Simulation summary

[r2SCAN+rVV10] amorphous hydrogenated silicon-rich nitride (SiN:H) with 13 atomic percent hydrogen (simulation cell Si52N56H16), reaction Si-H + H2O → Si-OH + H2 of one molecule with one Si-H bond, at one 1.49 Å bond picked as typical, with the attacked Si bonded to 1 H, 1 N and 2 Si, and the leaving H to 1 Si (remark: the glass is a bond-switching model): computed gap of the cell at Γ (before the molecule comes) = 2.65 eV, computed gap of the cell at Γ (with the molecule beside it, before it reacts) = 2.66 eV, computed gap of the cell at Γ (at the transition state) = 2.57 eV, computed gap of the cell at Γ (in the product) = 2.62 eV
[r2SCAN+rVV10] p-OSG (SiCOH) with 2 CH3 per 3 Si (cell composition Si27C18O45H54), reaction Si-O + HF → Si-F + H-O of one molecule with one Si-O bond, for one 1.64 Å Si–O bond selected for low transition-state energy, attacked Si coordinated by 3 O and 1 C, leaving O by 2 Si, Si–O–Si angle 128° (remark: the glass is a bond-switching model): computed gap of the cell at Γ (before the molecule comes) = 6.33 eV, computed gap of the cell at Γ (with the molecule beside it, before it reacts) = 6.21 eV, computed gap of the cell at Γ (at the transition state) = 6.26 eV, computed gap of the cell at Γ (in the product) = 6.26 eV
[PBE0-D3(BJ) on r2SCAN+rVV10 geometries] a-Si4O5N2, reaction Si-N + HF → Si-F + H-N of one molecule with one Si-N bond, for one typical Si–N bond of length 1.73 Å, Si bound to 2 O and 2 N, departing N bound to 3 Si, Si–N–Si angles of 107° and 129° to this bond (remark: a learned potential made the glass; the attacked bond doesn't fully break): computed gap of the cell at Γ (at the transition state) = 6.75 eV, computed gap of the cell at Γ (in the product) = 6.72 eV
[PBE0-D3(BJ) on r2SCAN+rVV10 geometries] hydrogenated amorphous silicon carbonitride (a-SiCN:H, 39 at.% H, Si36N22C28H54 cell), reaction Si-C + HBr → Si-Br + H-C of one molecule with one Si-C bond, at one 1.89 Å bond picked for a low transition state, with the attacked Si bonded to 1 H, 2 N and 1 C, and the leaving C to 1 H and 3 Si at angles of 99°, 112° and 124° to the bond (remark: the glass is a bond-switching model): computed gap of the cell at Γ (before the molecule comes) = 5.49 eV, computed gap of the cell at Γ (with the molecule beside it, before it reacts) = 5.50 eV, computed gap of the cell at Γ (in the product) = 5.57 eV
[PBE0-D3(BJ) on r2SCAN+rVV10 geometries] a-Zr2Al2O7, reaction Zr-O + H2O → Zr-OH + H-O of one molecule with one Zr-O bond, for cleavage of one typical Zr–O bond of length 2.28 Å, Zr center bound to 8 O, departing O bound to 2 Al and 2 Zr, angles at O of 99°, 102° and 135° to the bond (remark: a learned potential made the glass; the attacked bond doesn't fully break): computed gap of the cell at Γ (in the product) = 5.90 eV
[PBE0-D3(BJ) on r2SCAN+rVV10 geometries] amorphous SiBCN with 8% H (modelled as Si28B24N54C8H10), reaction B-N + HF → B-F + H-N of one molecule with one B-N bond, at one 1.46 Å bond picked as typical, with the attacked B bonded to 3 N, and the leaving N to 1 B and 2 Si at angles of 81° and 83° to the bond (remark: the glass is a bond-switching model; this glass's gap and easiest reactions may be those of defects; the highest of 2 saddles; a higher saddle may lie on the way): computed gap of the cell at Γ (at the transition state) = 4.11 eV
[PBE0-D3(BJ) on r2SCAN+rVV10 geometries] a-Hf2Si2O5N2, reaction Hf-N + H2O → Hf-OH + H-N of one molecule with one Hf-N bond, at one 2.08 Å bond picked for a low transition state and for a low product, with the attacked Hf bonded to 3 N and 2 O, and the leaving N to 1 Si and 2 Hf at angles of 97° and 117° to the bond (remark: a learned potential made the glass; the attacked bond doesn't fully break): computed gap of the cell at Γ (at the transition state) = 4.68 eV, computed gap of the cell at Γ (in the product) = 4.57 eV
[PBE0-D3(BJ) on r2SCAN+rVV10 geometries] borophosphosilicate glass with a 3:2:14 molar ratio of boron to phosphorus to silicon (model composition Si28B6P4O75), reaction P=O + H2O → P(OH)-OH of one molecule with one P=O bond, for one 1.45 Å P=O bond chosen for a low-energy transition state, attacked P bonded to 4 O, double-bonded O to 1 P (remark: the glass is a bond-switching model; the highest of 2 saddles; a higher saddle may lie on the way): computed gap of the cell at Γ (at the transition state) = 7.74 eV
[PBE0-D3(BJ) on r2SCAN+rVV10 geometries] a-SiO2, reaction Si-O + H2O → Si-OH + H-O of one molecule with one Si-O bond, attack on the Si of an SiO4 unit at one 1.61 Å bond chosen for a low saddle point, leaving O shared by 2 Si with a bridging angle of 132° (remark: a learned potential made the glass; a higher saddle may lie on the way): computed gap of the cell at Γ (at the transition state) = 8.07 eV
[PBE0-D3(BJ) on r2SCAN+rVV10 geometries] a-SiOCN (11 at.% H, Si40O40N18C10H14 supercell), reaction Si-N + HF → Si-F + H-N of one molecule with one Si-N bond, at a single typical bond 1.77 Å long, where the attacked Si has 1 Si–O, 2 Si–N and 1 Si–C bonds and the leaving N has 3 N–Si bonds, the reacting one at 107° and 122° to the others (remark: the glass is a bond-switching model): computed gap of the cell at Γ (before the molecule comes) = 6.46 eV